DFT results

When restructured pre-fluorinated monoclinic ZrO2(-111) carrying F, following adsorption of 6.0 HF molecules per nm² (1.33 nm² cell) is calculated with r²SCAN+rVV10 (remark: a rebuilt layer, which a real surface needn't reach), the vacuum level offset between the modified and unmodified surfaces (modified minus unmodified), referenced to the bulk-like region of the slab is -0.34 eV. We ran rev-vdW-DF2 on the CH2CHCHCH2CHCHCHCH ring adsorbed on Cu(111) (remark: this method missed its lab check on binding energies) and found that its ΔG_ads (harmonic approximation, 200 °C, 10 Pa) is 0.51 eV, its ΔG_ads (harmonic approximation, 300 °C, 10 Pa) is 0.78 eV and its ΔG_ads (harmonic approximation, 400 °C, 10 Pa) is 1.05 eV. We ran LAK on r²SCAN geometries on SiGe (F-43m) at a substitutional Pb doping level of 7.3×10²⁰ cm⁻³ (Si-site dopant fraction x = 3.12%) (ordered alloy, periodic array of neutral dopants, at the undoped r2SCAN lattice, no spin-orbit coupling) (remark: not checked against measurements) and found that its doping-induced valence band edge shift (aligned at the host cores) is 0.075 eV, its band-unfolding weight of the VBM state is 94 %, its lead character of the valence band edge is 4.5 %, its doping-induced conduction band edge shift (aligned at the host cores) is -0.009 eV, its unfolded weight at the conduction band edge Ec is 91 % and its proportion of the CBM wavefunction residing on Pb is 2.0 %. When S_Si at the (111) intrinsic stacking fault in Si (space group Fd-3m, No. 227) (charge 0) is calculated with r²SCAN (VASP), the relaxation volume far from the fault is -1.1 Å³. We ran r²SCAN-D4/SMD//B3LYP-D4 on B-N bond breaking by acid hydrolysis (H3O⁺, aqueous) in the B(OH)2-NHSiH3 cluster model of SiBN (3 further explicit waters, etchant at 1 mol/L, associative path) (remark: this method missed its lab check; in ωB97M-V/SMD it lies below a neighboring minimum, so is no barrier from that side) and found that its Gibbs free energy of the second transition state (H transfer) relative to the separated reactants at 25 °C is 19.4 kJ mol⁻¹. When the reaction H2O(g) → OH* + H* (dissociative adsorption; OH goes to the Si atom and H to the Ge atom) at the two atoms of one dimer (bare Si and bare Ge) on clean Si(001)-2x1 (2.36 nm² cell) is calculated with rev-vdW-DF2//r²SCAN+rVV10 (remark: r2SCAN+rVV10 missed its lab check on barriers), the activation barrier relative to the adsorbed state is 0.55 eV, the saddle-point energy relative to the separated reactants is -0.23 eV and the Ea,rev is 1.70 eV. When the 6-cation-layer free-standing (10-10) slab of hexagonal wurtzite ZnO (P63mc) (2×1 cell, with 1 NH3 taken up on each face per 34 Å² cell) is calculated with r²SCAN+rVV10 (remark: not checked against measurements), the mid-film polar off-centering as a proportion of bulk, measured along the bulk off-centering direction is 100 %, the mid-film cation–anion polar displacement (in-plane magnitude) is 0.627 Å and the magnitude of the out-of-plane cation off-centering relative to the anions at the slab center is 0.002 Å. We ran r²SCAN-D4//ωB97X-D3(BJ) on the gas-phase dissociation MoCl4(NH2) → MoCl4 + NH2 (remark: not checked against measurements) and found that its energy required to break the bond at T = 0 K is 2.20 eV. We ran r²SCAN+rVV10 on the etch step HF(g) → F (on 1 Al) + H (on 1 Al and 2 Ni) (HF breaking its H-F bond) on adsorbate-free NiAl(110) (0.92 nm² cell) (remark: not checked against measurements) and found that its adsorption energy before reaction (negative if bound) is -0.28 eV and its E(product) − E(separated reactants) is -1.51 eV. We ran HSE06 on r²SCAN geometries on an O atom (bonded to 3 In and 1 Zn; 3.11 Å from the defect) at an O vacancy holding two H (charge 0; as two H on metals; the missing O was bonded to 2 Ga and 1 Zn; nearest metals Ga at 1.9 Å, Zn at 2.1 Å, Ga at 2.2 Å, In at 3.4 Å and Ga at 3.7 Å) in low-density amorphous InGaZnO4 (5.24 g/cm³) (remark: such values missed their lab check; a learned potential made the glass) and found that its ¹⁷O C_Q is 3.79 MHz. We ran PBE0-D3(BJ) on gaseous Ga(OH)3 and found that its molecular dipole moment is 0.01 D, its HOMO energy level is -9.06 eV, its computed HOMO-LUMO separation is 7.77 eV, its zero-point correction is 107.8 kJ mol⁻¹, its S°(298 K) is 316 J/(mol K) and its harmonic ν̃ of the most intense IR band is 312 1/cm. When the MoCl(a) → Mo(a) + Cl(a) dissociation step on the Si-terminated Mo3Si(110) facet is calculated with rev-vdW-DF2 (remark: this method missed its lab check), the transition-state energy relative to the adsorbed reactant is 0.98 eV.